First-principles data

Na$_{4}$SeS in P4/mmm by PET-OMat-S (machine-learned potential) -> ΔE$_{mix}$ vs. Fm$\bar{3}$m Na$_{2}$Se and Fm$\bar{3}$m Na$_{2}$S 3.953 meV atom⁻¹